trigonal Bi2ZnZr3Hf3 (space group P31m, no. 157), tin atom occupying a bismuth lattice site, 1 out of 12 by PET-MAD-S 1.6 (machine-learned potential) → substitution energy -0.3 eV
W3MoS2Se6 (space group Cm), Ta substituting for W (next to 6 Se), 1 in 6 by r2SCAN+rVV10 → substitution energy -0.7 eV
D019 Ir3Mo, lanthanum atom occupying a molybdenum lattice site, 1 out of 6 by DFT-LDA (remark: doubtful: it includes the strain energy of another functional's geometry) → substitution energy 1.7 eV
tetragonal Ag3Au2 (space group I4/mmm, no. 139), nickel atom occupying a silver lattice site (next to 4 Ag and 8 Au), 1 out of 15 by vdW-DF-cx (remark: doubtful: it includes the strain energy of another functional's geometry) → substitution energy 0.7 eV
orthorhombic TaLaO4, rhodium atom occupying a tantalum lattice site, 1 out of 4 by DFT (PBEsol) → substitution energy 8.8 eV
monoclinic Al5AgCoRu3 (space group Cm, no. 8), iridium atom occupying a ruthenium lattice site (next to 1 Ag, 7 Al, 2 Co and 4 Ru), 1 out of 9 by hybrid DFT (HSE06) (remark: doubtful: it includes the strain energy of another functional's geometry) → substitution energy -0.3 eV
Ti2V2GeSi (space group P4mm), Zr substituting for V, 1 in 8 by DFT (r2SCAN) → substitution energy 1.0 eV
C15 TiCo2 (space group Fd-3m), Cu substituting for Ti, 1 in 8 by WC (remark: doubtful: it includes the strain energy of another functional's geometry) → substitution energy 1.3 eV